First-principles data

At the r²SCAN+rVV10 level, tetragonal ordered Rb₂Te₀.₅Se₀.₅ (P4/mmm, No. 123) shows a formation enthalpy of -1.22 eV per atom.
At the DFT-r2SCAN level, hexagonal Mg₃Pd₂AgIn₃ (P6̄2m, No. 189) shows a formation enthalpy of -0.39 eV per atom.
At the r²SCAN+U+rVV10 level, K2AgMnBr5 (Cmc21) shows a formation enthalpy of -1.39 eV per atom.
According to r²SCAN+U, rhombohedral Co₃O₃(PO₄) (R3m, No. 160) has a formation enthalpy of -1.55 eV per atom.
According to DFT-r2SCAN, tetragonal Sc₄Pt (I4/m, No. 87) has a formation enthalpy of -0.55 eV per atom.
At the DFT-r2SCAN level, RhPt2Ag (R-3m) shows a formation enthalpy of -0.01 eV per atom.
At the DFT-r2SCAN level, orthorhombic SrPtAu₂In (Imm2, No. 44) shows a formation enthalpy of -0.63 eV per atom.
At the DFT-r2SCAN level, trigonal Li₂AmF₆ (P3̄1m, No. 162) shows a formation enthalpy of -3.39 eV per atom.